Within DFT (LDA), the point defect Bi$_{Ag}$ (3-fold site) in Pb$_{2}$Ag$_{5}$O$_{6}$ in P-31m (1/10 substitution) is found to have a N(E) within ~0.4 eV of E$_{F}$ of 0.247 states/eV per atom.